Computed values

When the reaction Li* + F* + CH4(g) → Li vacancy + Li(CH3)(g) + HF(g) at a top Li atom (originally bonded to 5 F) on LiF(100) (1.18 nm² cell) is calculated with r2SCAN+rVV10 (remark: this method missed its lab check on which materials etch), the overall reaction energy per atom removed is 6.83 eV.
We ran RPBE on the (11-27)[1-100] symmetric tilt grain boundary in hcp Zr (remark: the same calculation in r2SCAN missed its lab check; may depend on the cell's size; the boundary is a wide layer) and found that its grain boundary energy is 0.678 J/m².
We ran transition-state theory on HSE06-D3(BJ)//r2SCAN+rVV10 on the reaction [C4H9O3P]H* + MoF6 → [C4H9O3P]MoF5* + HF at a full inhibitor layer of butylphosphonic acid (bound by BuPO3H2 + OH* → PC4H10O3* + H2O; 3.4 per nm²), less one molecule per cell, on a-SiO2 with an OH site density of 4.1 sites/nm² (1.45 nm² cell, gas at 10 Pa) (remark: not checked against measurements; a higher saddle may lie on the way; from a constrained structure, not a true saddle; one patch of a glass that a learned potential made; the products lie above the transition state; the separated products may be too high; the slab has a lower form; the top may be a constrained point on the way into the layer; with estimated vibrations) and found that its log10 of the net rate per site in s⁻¹, ignoring competing reactions (250 °C) is -1.1, its log10 of the net rate per site in s⁻¹, ignoring competing reactions (400 °C) is -1.1 and its log10 of the net rate per site in s⁻¹, ignoring competing reactions (550 °C) is -1.0.
When an In atom (bonded to 5 O and 1 H; to 6 O without the defect; 2.31 Å from the defect) at an O vacancy holding one H (charge +1; as H on metal; the missing O was bonded to 3 In; nearest metals In at 2.2 Å, In at 2.2 Å, In at 2.3 Å, In at 3.8 Å and In at 3.8 Å) in In2O3 in the amorphous state is calculated with HSE06 on r2SCAN geometries (remark: such values missed their lab check, which had only other elements; a learned potential made the glass), the quadrupole coupling C_Q of ¹¹⁵In is 307 MHz.
When substitutional P at a site 2.2 Å below the Rh(111) surface is calculated with rev-vdW-DF2 (remark: this method missed its lab check on pure metals), the substitution energy (P taken from gaseous PH3 minus 3/2 H2, Rh returned to solid Rh) is -0.67 eV and the segregation energy (from the like site 4.3 Å deep, negative if this site is favored) is -0.31 eV.
When antipolar orthorhombic (Pbca) Hf0.5Zr0.5O2 with Nd on 12.5% of the cation sites and compensating vacancies on 3.12% of the O sites (stress-free, one quasi-random Hf14Zr14Nd4O62 cell) is calculated with r2SCAN+rVV10, the mean Bader charge of Nd is 2.21 e, the mean Bader charge of Hf is 2.72 e, the mean Bader charge of Zr is 2.68 e and the mean Bader charge of O is -1.36 e.
We ran optB86b-vdW on a bilayer of α-In2Se3 (fourfold side down) on α-In2Se3 (fourfold side up) in AcBbA AbBcA stacking (under a vertical pressure of 8 GPa, sites lettered from the bottom, anions in capitals) (remark: not checked against measurements; a layer's own planes slip at some shifts, so it may keep its form only by symmetry; the stacking is a saddle in r2SCAN+rVV10 once the layers' own planes may shear; sensitive to the choice of valence shells) and found that its energy (enthalpy) relative to AcBbA BcCaB stacking is 648.77 meV per unit cell and its interlayer spacing between the facing atomic planes is 3.154 Å.
We ran DD-PBE0 on one N atom replacing one O atom in amorphous In-Ga-Zn oxide (In:Ga:Zn atomic ratio 4:2:3) (at an O site originally bonded to Ga at 1.82 Å, Zn at 1.97 Å, Zn at 2.02 Å, In at 2.26 Å) (remark: a learned potential made the glass; not checked against measurements, and a related check on crystals missed; a single hole may be bound too weakly; one site in one model) and found that its effective correlation energy U is -0.20 eV.
When Mo(N(CH3)2)(NH2)* dissociation to Mo(NH2)* + N(CH3)2* on β-Mo2N(001) (Mo/N-terminated) is calculated with harmonic transition-state theory on RPBE//rev-vdW-DF2 (remark: the saddle has no imaginary mode on a rigid slab; an earlier saddle may be higher), the log10 of the forward rate constant in s⁻¹ (200 °C) is -1.2, the log10 of the forward rate constant in s⁻¹ (300 °C) is 1.3, the log10 of the forward rate constant in s⁻¹ (400 °C) is 3.0 and the log10 of the backward rate constant in s⁻¹ (300 °C, per site at unit coverages) is 10.8.
When an unsupported 5-cation-layer HfO2 (111) slab cleaved from the centrosymmetric orthorhombic Pbcn phase (indexed on a 4.9 × 5.7 × 5.2 Å cell, with 4 H2O taken up on each face per 48 Å² cell) is calculated with r2SCAN+rVV10 (remark: not checked against measurements; some molecules are loosely bound and turn easily; sensitive to the arrangement of H), the effective coordination number in cation layer 1 (counted from the face with the higher vacuum level) is 5.8, the effective coordination number in cation layer 2 (counted from the face with the higher vacuum level) is 5.9, the effective coordination number in cation layer 3 (counted from the face with the higher vacuum level) is 5.9, the effective coordination number in cation layer 4 (counted from the face with the higher vacuum level) is 5.9 and the effective coordination number in cation layer 5 (counted from the face with the higher vacuum level) is 5.8.
We ran transition-state theory on PBE0-D3(BJ) on r2SCAN+rVV10 geometries on one Kr atom in amorphous Si2N2O (remark: not checked against measurements; a learned potential made the glass; uncertain by an order of magnitude or more; a real film may be far more permeable) and found that its log10 of the permeability in mol/(m s Pa) (dilute gas, 25 °C, median over 5 cells) is -120.0, its log10 of the permeability in mol/(m s Pa) (dilute gas, 200 °C, median over 5 cells) is -81.1, its log10 of the permeability in mol/(m s Pa) (dilute gas, 400 °C, median over 5 cells) is -61.4 and its log10 of the permeability in mol/(m s Pa) (dilute gas, 900 °C, median over 5 cells) is -41.5.
When Ge_La in hexagonal La2O3 (P-3m1, No. 164) (in its lowest form at each charge) is calculated with r²SCAN (remark: not checked against measurements), the transition level above valence band (-1/-3) is 3.77 eV, the pressure coefficient of the transition level's height above the valence band (-1/-3) is 31 meV/GPa and the pressure coefficient of the transition level's depth below the conduction band (-1/-3) is -29 meV/GPa.